Calculated properties

* vacancy-compensated Y-doped Pca2₁ ZrO2, Y on 6.25% of cation sites and vacancies on 1.56% of O sites, Zr30Y2O63 SQS (one configuration), (001) film, in-plane strain 0% biaxial, single domain, long axis labelled 1, polarization axis labelled 3 with its sense taken from the fluorite parent: r2SCAN (remark: not checked against measurements) piezoelectric constant e33 -1.30 C/m², piezoelectric constant e31 -1.51 C/m², piezoelectric constant e32 -1.73 C/m², piezoelectric constant e15 -0.23 C/m², piezoelectric constant e24 0.71 C/m²
* Ca-doped wurtzite ZnO with Ca on 8.33% of cation sites, (0001) film, biaxial strain ε = -2%, one Zn44Ca4O48 quasirandom cell, no domain walls: r2SCAN (remark: not checked against measurements) piezoelectric constant e33 1.10 C/m², piezoelectric constant e31 -0.75 C/m², piezoelectric constant e15 -0.57 C/m², piezoelectric constant e31,f of a clamped film -1.32 C/m²
* vacancy-compensated Ga-doped Pca2₁ Hf0.5Zr0.5O2, Ga on 6.25% of cation sites and vacancies on 1.56% of O sites, Hf15Zr15Ga2O63 SQS (one configuration), (001) film, in-plane strain 0% biaxial, single domain, long axis labelled 1, polarization axis labelled 3 with its sense taken from the fluorite parent: LDA (remark: not checked against measurements) piezoelectric constant e33 -1.22 C/m², piezoelectric constant e31 -0.75 C/m², piezoelectric constant e32 -1.40 C/m², piezoelectric constant e15 -0.10 C/m², piezoelectric constant e24 0.99 C/m²
* (Zn, Ge)-codoped w-GaN with Zn on 16.7% and Ge on 16.7% of cation sites, zero stress, one Ga32Zn8Ge8N48 special quasirandom structure (SQS), single-domain: LDA (remark: not checked against measurements) piezoelectric constant e33 0.75 C/m², piezoelectric constant e31 -0.44 C/m², piezoelectric constant e15 -0.31 C/m², piezoelectric constant e31,f of a clamped film -0.64 C/m²
* AlN (wurtzite, P6_3mc), coherently strained (0001) film, +3% biaxial, one polarization domain: r2SCAN (remark: not checked against measurements) piezoelectric constant e33 2.08 C/m², piezoelectric constant e31 -0.42 C/m², piezoelectric constant e15 -0.10 C/m², piezoelectric constant e31,f of a clamped film -1.14 C/m²
* wurtzite ZnO with Li on 25% of the cation sites and Al on 25% of the cation sites, stress-free, one quasi-random Zn24Li12Al12O48 cell, single domain: PBEsol (remark: not checked against measurements) piezoelectric constant e33 1.29 C/m², piezoelectric constant e31 -0.51 C/m², piezoelectric constant e15 -0.48 C/m², piezoelectric constant e31,f of a clamped film -1.08 C/m²
* Ti-doped polar orthorhombic HfO2 (Pca2₁) with Ti on 6.25% of cation sites, Hf30Ti2O64 SQS (one configuration), (001) film, in-plane strain -1% biaxial, single domain, long axis labelled 1, polarization axis labelled 3 with its sense taken from the fluorite parent: LDA (remark: not checked against measurements) piezoelectric constant e33 -1.18 C/m², piezoelectric constant e31 -1.15 C/m², piezoelectric constant e32 -1.47 C/m², piezoelectric constant e15 -0.13 C/m², piezoelectric constant e24 0.84 C/m²
* polar Pca2₁ phase of Hf0.5Zr0.5O2 with 6.25 cat.% Ga and F on 3.12% of anion sites, unstressed, one Hf15Zr15Ga2O62F2 special quasi-random structure, single-domain, long axis labelled 1, positive 3 along the polarization relative to the fluorite parent phase: HSE06 (remark: not checked against measurements) piezoelectric constant e33 -1.45 C/m², piezoelectric constant e31 -2.43 C/m², piezoelectric constant e32 -1.62 C/m², piezoelectric constant e15 -0.53 C/m², piezoelectric constant e24 0.64 C/m²
* (Zn, Si)-codoped w-Al0.75Sc0.25N with Zn on 8.33% and Si on 8.33% of cation sites, zero stress, one Al28Sc12Si4Zn4N48 special quasirandom structure (SQS), single-domain: PBEsol (remark: not checked against measurements) piezoelectric constant e33 2.24 C/m², piezoelectric constant e31 -0.71 C/m², piezoelectric constant e15 -0.31 C/m², piezoelectric constant e31,f of a clamped film -1.91 C/m²
* (Mg, Ti)-codoped w-Al0.75Sc0.25N with Mg on 8.33% and Ti on 8.33% of cation sites, zero stress, one Al28Sc12Ti4Mg4N48 special quasirandom structure (SQS), single-domain: PBEsol (remark: not checked against measurements) piezoelectric constant e33 2.80 C/m², piezoelectric constant e31 -0.73 C/m², piezoelectric constant e15 -0.23 C/m², piezoelectric constant e31,f of a clamped film -2.86 C/m²
* wurtzite AlN with Si on 4.17% of the cation sites and C on 4.17% of the anion sites, stress-free, one quasi-random Al46Si2C2N46 cell, single domain: LDA (remark: not checked against measurements) piezoelectric constant e33 1.66 C/m², piezoelectric constant e31 -0.66 C/m², piezoelectric constant e15 -0.35 C/m², piezoelectric constant e31,f of a clamped film -1.16 C/m²
* polar orthorhombic (Pca21) ZrO2 with Sc on 6.25% of the cation sites and Nb on 6.25% of the cation sites, stress-free, one quasi-random Zr28Sc2Nb2O64 cell, single domain, axis 1 the long one and 3 along the polarization as counted from fluorite: HSE06 (remark: not checked against measurements) piezoelectric constant e33 -1.47 C/m², piezoelectric constant e31 -2.39 C/m², piezoelectric constant e32 -1.91 C/m², piezoelectric constant e15 -0.39 C/m², piezoelectric constant e24 0.67 C/m²
* Gd-doped wurtzite AlN with Gd on 33.3% of cation sites, zero stress, one Al32Gd16N48 special quasirandom structure (SQS), single-domain: r2SCAN (remark: not checked against measurements) piezoelectric constant e33 1.75 C/m², piezoelectric constant e31 -0.75 C/m², piezoelectric constant e15 -0.44 C/m², piezoelectric constant e31,f of a clamped film -1.61 C/m²
* (Zn, Nb)-codoped w-GaN with Zn on 25% and Nb on 12.5% of cation sites, zero stress, one Ga30Zn12Nb6N48 special quasirandom structure (SQS), single-domain: LDA (remark: not checked against measurements) piezoelectric constant e33 1.20 C/m², piezoelectric constant e31 -0.44 C/m², piezoelectric constant e15 -0.24 C/m², piezoelectric constant e31,f of a clamped film -0.89 C/m²
* vacancy-compensated Ca-doped Pca2₁ Hf0.5Zr0.5O2, Ca on 3.12% of cation sites and vacancies on 1.56% of O sites, Zr16Hf15CaO63 SQS (one configuration), (111) film, in-plane strain -1% biaxial, single domain, long axis labelled 1, polarization axis labelled 3 with its sense taken from the fluorite parent: LDA (remark: not checked against measurements) piezoelectric constant e33 -1.72 C/m², piezoelectric constant e31 -0.76 C/m², piezoelectric constant e32 -1.57 C/m², piezoelectric constant e15 -0.07 C/m², piezoelectric constant e24 0.72 C/m²
* polar o-phase (Pca21) HfO2 containing uncompensated O vacancies at a site concentration of 6.25%, zero stress, Hf32O60 supercell, single domain, axis 1 ∥ long axis, axis 3 ∥ P (fluorite reference): LDA (remark: not checked against measurements) piezoelectric constant e33 -2.23 C/m², piezoelectric constant e31 -1.13 C/m², piezoelectric constant e32 -1.44 C/m², piezoelectric constant e15 -0.06 C/m², piezoelectric constant e24 0.77 C/m²
* La,Gd-codoped polar orthorhombic (Pca2_1) HfO2 with La on 6.25% and Gd on 6.25% of the cation sites and compensating vacancies on 3.12% of the O sites, unstressed, one Hf28La2Gd2O62 special quasi-random structure, single-domain, long axis labelled 1, positive 3 along the polarization relative to the fluorite parent phase: PBEsol (remark: not checked against measurements) piezoelectric constant e33 -0.74 C/m², piezoelectric constant e31 -0.09 C/m², piezoelectric constant e32 -0.87 C/m², piezoelectric constant e15 0.08 C/m², piezoelectric constant e24 0.88 C/m²
* wurtzite GaN with Zr on 6.25% of the cation sites and compensating vacancies on 2.08% of the cation sites, stress-free, one quasi-random Ga44Zr3N48 cell, single domain: r2SCAN+rVV10 (remark: not checked against measurements) piezoelectric constant e33 0.94 C/m², piezoelectric constant e31 -0.41 C/m², piezoelectric constant e15 -0.32 C/m², piezoelectric constant e31,f of a clamped film -0.68 C/m²
* ZrO2 in the polar orthorhombic Pca2_1 structure with Sc replacing 6.25% of the cations and O vacancies on 1.56% (compensating) and 1.56% (uncompensated) of the O sites, unstressed, one Zr30Sc2O62 special quasi-random structure, single-domain, long axis labelled 1, positive 3 along the polarization relative to the fluorite parent phase: HSE06 (remark: not checked against measurements) piezoelectric constant e33 -1.29 C/m², piezoelectric constant e31 -1.51 C/m², piezoelectric constant e32 -1.47 C/m², piezoelectric constant e15 -0.22 C/m², piezoelectric constant e24 0.67 C/m²
* Lu-doped wurtzite GaN with Lu on 16.7% of cation sites, (0001) film, biaxial strain ε = -2%, one Ga40Lu8N48 quasirandom cell, no domain walls: PBEsol (remark: not checked against measurements) piezoelectric constant e33 0.75 C/m², piezoelectric constant e31 -0.59 C/m², piezoelectric constant e15 -0.40 C/m², piezoelectric constant e31,f of a clamped film -0.87 C/m²
* B-doped wurtzite Al0.67Sc0.33N with B on 16.7% of cation sites, (0001) film, biaxial strain ε = +3%, one Al24Sc16B8N48 quasirandom cell, no domain walls: LDA (remark: not checked against measurements) piezoelectric constant e33 3.18 C/m², piezoelectric constant e31 -0.47 C/m², piezoelectric constant e15 -0.18 C/m², piezoelectric constant e31,f of a clamped film -2.96 C/m²
* polar Pca2₁ phase of Hf0.5Zr0.5O2 with 6.25 cat.% Sc and F on 3.12% of anion sites, unstressed, one Hf15Zr15Sc2O62F2 special quasi-random structure, single-domain, long axis labelled 1, positive 3 along the polarization relative to the fluorite parent phase: r2SCAN (remark: not checked against measurements) piezoelectric constant e33 -1.26 C/m², piezoelectric constant e31 -1.81 C/m², piezoelectric constant e32 -1.60 C/m², piezoelectric constant e15 -0.31 C/m², piezoelectric constant e24 0.61 C/m²
* polar orthorhombic (Pca21) HfO2 with Yb on 12.5% of the cation sites and compensating vacancies on 3.12% of the O sites, stress-free, one quasi-random Hf28Yb4O62 cell, single domain, axis 1 the long one and 3 along the polarization as counted from fluorite: r2SCAN+rVV10 (remark: not checked against measurements) piezoelectric constant e33 -0.66 C/m², piezoelectric constant e31 -0.03 C/m², piezoelectric constant e32 -1.05 C/m², piezoelectric constant e15 0.25 C/m², piezoelectric constant e24 0.67 C/m²
* w-ZnO with 4.17% Se on the anion sublattice, Zn48O46Se2 supercell, zero stress, monodomain: PBEsol (remark: not checked against measurements) piezoelectric constant e33 1.23 C/m², piezoelectric constant e31 -0.59 C/m², piezoelectric constant e15 -0.47 C/m², piezoelectric constant e31,f of a clamped film -1.20 C/m²